Computed values

Q: What does PBEsol at r²SCAN's lattice give for the vacancy adjacent to interstitial H in c-elemental silicon (charge +1, C3v symmetry, local vibrational mode: the highest of 2, mainly a stretch of Si-H)?
A: The harmonic wavenumber (64-site cell, one k-point) is 2017 cm-1.